[DFT (r2SCAN)] Rb3K2AtO6 in C2/m: effective mass of holes at an angle of 5° to [101] = 5.4 m_0, effective mass of holes at an angle of 4° to [101̄] = 11 m_0, m_h* along b = 36 m_0
[DFT (r2SCAN)] La₂RhGa₂ intermetallic in C2/m: B_0 = 65 GPa
[DFT (r2SCAN)] cesium sodium silver fluoride CsNaAgF₆ in C2: DOS effective mass m_d* of the conduction band = 16 m_0, 300 K effective density of conduction-band states N_C = 1.7e+21 cm^-3, E_CBM(opposite spin) − E_CBM = 0.30 eV, m_h* = 27 m_0, valence band DOS mass = 13 m_0, effective density of states in the valence band at room temperature = 1.2e+21 cm^-3
[DFT (r2SCAN)] Ca2Au4Al3Ge in P-4m2: CIE L* = 87, a* coordinate in CIELAB color space = -1, b* value = 9, chroma in the CIE L*a*b* colour space = 9
[DFT (r2SCAN)] BaGe₂N₂O₂ in Pbcn: mean Bader charge on barium atoms = 1.62 e, mean Bader charge on germanium atoms = 2.22 e, mean Bader charge on oxygen atoms = -1.36 e, mean Bader charge on nitrogen atoms = -1.67 e
[DFT (r2SCAN)] LaPt3Au9 in C2/m: La 5d PDOS per atom integrated over occupied states = 1.9, occupied La 5d band centre relative to E_F = -3.88 eV, La 4f PDOS per atom integrated over occupied states = 0.2, occupied La 4f band centre relative to E_F = -2.67 eV, Pt 5d PDOS per atom integrated over occupied states = 9.1, occupied Pt 5d band centre relative to E_F = -2.91 eV
[DFT (r2SCAN)] cobalt aluminum silicide Co₆AlSi in P4/mmm (remark: metallic, and in good metals electrons carry most of the heat): bulk/shear modulus ratio = 1.98, longitudinal acoustic velocity = 6.71 km s⁻¹, transverse acoustic velocity = 3.69 km s⁻¹, v_m = 4.11 km s⁻¹, θ_D = 551 K, κ_min = 1.6 W/mK
[DFT (r2SCAN)] LaRh2SnAs in P4/nmm: electric field gradient V_zz at As = -7.68 ×10²¹ V/m², arsenic electric field gradient (EFG) asymmetry parameter = 0.00, size of the As NMR quadrupolar coupling C_Q = 57.7 MHz, highest-frequency As NQR line = 28.9 MHz
[r2SCAN+rVV10 shifted to the HSE06 gap] Rb2Cu2NpTe4 in C2/m: index of refraction at 589 nm along a principal axis tilted 7° from a = 1.74, refractive index for 589 nm light polarised at an angle of 10° to the b-axis = 2.66, index of refraction at 589 nm almost perpendicular to the ab-plane = 2.74
[DFT (r2SCAN)] lithium manganese sulfide Li₁₄Mn₂S₉ in P3̄: DOS effective mass m_d* of the conduction band = 1.4 m_0, 300 K effective density of conduction-band states N_C = 4.1e+19 cm^-3, splitting between the lowest CB and the next like-spin CB = 0.08 eV, m_h* = 3.3 m_0, valence band DOS mass = 6.0 m_0, effective density of states in the valence band at room temperature = 3.7e+20 cm^-3
[DFT (r2SCAN)] LaMg₂Pt intermetallic in Cmcm: average Bader volume per La atom = 26.1 Å3, average Bader volume per Mg atom = 12.2 Å3, average Bader volume per Pt atom = 43.3 Å3
[DFT (r2SCAN)] NiPt4Au in P4/mmm: elastic stiffness C11 = 381 GPa, elastic stiffness C12 = 149 GPa, elastic stiffness C13 = 194 GPa, elastic stiffness C33 = 287 GPa, elastic stiffness C44 = 63.2 GPa, elastic stiffness C66 = 53.7 GPa
[DFT (r2SCAN)] LaAu₂Sn₂ intermetallic in P4/nmm: Fermi-level DOS projected onto La 5d orbitals (per eV per La atom) = 0.63, Fermi-level DOS projected onto La 4f orbitals (per eV per La atom) = 0.13, Fermi-level DOS projected onto Au 5d orbitals (per eV per Au atom) = 0.097, Fermi-level DOS projected onto Sn 5s orbitals (per eV per Sn atom) = 0.052, Fermi-level DOS projected onto Sn 5p orbitals (per eV per Sn atom) = 0.37
[r2SCAN+U] potassium cobalt tin oxide K₂CoSnO₄ in I4̄: conduction-band effective mass parallel to the ab plane = 0.43 m_0, electron m* (∥ c) = 0.36 m_0
[r2SCAN+U shifted to the HSE06 gap] magnesium nickel niobium oxide Mg₃₀NiNbO₃₂ in P4/mmm: calculated onset–gap separation (E_onset − E_gap) = 0.00 eV, direct optical absorption onset E_onset at 10 μm⁻¹ = 6.80 eV, absorption coefficient at 589 nm from direct transitions = 0.00 per μm, ideal solar cell efficiency η (thickness L = 0.5 μm, direct absorption) = 2.9 %
[hybrid DFT (HSE06)] CrO₇Pb₂Te in P2₁/c: calculated smallest direct gap = 3.26 eV, calculated electronic band gap E_g with SOC included = 3.20 eV, calculated SOC-corrected minimum direct gap = 3.23 eV